DFT results

Compound & System & Method & Remark & Oxygen-17 quadrupolar coupling C_Q [MHz] \\
\hline
low-density a-InGaZnO$_{4}$ model with ρ = 5.53 g·cm⁻³ & O atom (bonded to 1 Ga and 3 Zn; 3.78 Å from the defect) at an O vacancy holding two H (charge +2; as one H on metal and a hydroxyl; the missing O was bonded to 1 In and 2 Ga; nearest metals Ga at 1.7 Å, In at 2.2 Å, Ga at 2.5 Å, Zn at 3.0 Å and Ga at 3.5 Å) & HSE06 on r2SCAN geometries & such values missed their lab check; a learned potential made the glass & -1.98 \\